Simulation summary

- C-type yttrium(III) oxide, Ca_Y-N_O complex, q = +1, S = 1/2, 6-fold coordinated Y site with a mean O–Y distance of 2.28 Å, approximate C1 symmetry: HSE06 integrated spin density summed over all Ca sites 0.02 electrons, integrated spin density summed over all N sites 0.71 electrons, integrated spin density summed over all O sites 0.25 electrons, integrated spin density summed over all Y sites 0.02 electrons